First-principles data

formula  theory  remark  result
Ga(010) on CaMoO4(001) (scheelite structure)  r²SCAN+rVV10  this method failed its lab check  work of separation 0.49 J/m²; work of adhesion (at most twice the metal's surface energy) 0.49 J/m²; contact angle 129 degrees
ZrN(100) [Fm-3m]/CdSe(11-20) [P63mc] interface  r²SCAN+rVV10 with HSE06 band edges  this method failed a lab check: a barrier's change between two metals on one substrate  electron barrier -0.27 eV; hole barrier 1.72 eV